{"compound": "B5Ca3ClH2Na2O18S2", "space_group": "C2/c, No. 15", "system": "at 300 K", "method": "r2SCAN", "κL (isotopically pure) [W m-1 K-1]": 1.5, "thermal diffusivity of the lattice [mm²/s]": 0.65, "heat-capacity-weighted anharmonic linewidth-to-frequency ratio in percent": 3.4}
{"compound": "NaBC4O8 (sodium bis(oxalate)borate)", "space_group": "Cmcm, No. 63", "system": "at 300 K", "method": "r2SCAN", "κL (isotopically pure) [W m-1 K-1]": 1.7, "lattice thermal conductivity at a crystallite size of 100 nm [W m-1 K-1]": 1.5, "heat-capacity-weighted anharmonic linewidth-to-frequency ratio in percent": 2.8}
{"compound": "Ca4HoO(BO3)3", "space_group": "Cm", "system": "at 300 K", "method": "r2SCAN", "κL (isotopically pure) [W m-1 K-1]": 1.9, "heat-capacity-weighted anharmonic linewidth-to-frequency ratio in percent": 4.2}
{"compound": "BCuSe2", "space_group": "C2/m, No. 12", "system": "at 600 K", "method": "r2SCAN", "remark": "metallic, and in good metals electrons carry most of the heat; the lattice part leaves out scattering by electrons, so may be too high", "κL (isotopically pure) [W m-1 K-1]": 0.97}